Calculated properties

Task: estimate the BLYP result for the C_O defect (6-fold site) in orthorhombic potassium metaniobate (1 in 18) (remark: doubtful: differences from other cells or methods may come from unequal k-meshes, smearings or other settings).
Answer: largest spin moment on one atom 1.382 μB